Simulation summary

Within r2SCAN, Au₂Zn₃Cu₃ (#59) (superlattice with 2/2 periodicity) is found to have a mean Zn–neighbor distance (12 nearest neighbors) of 2.725 angstrom.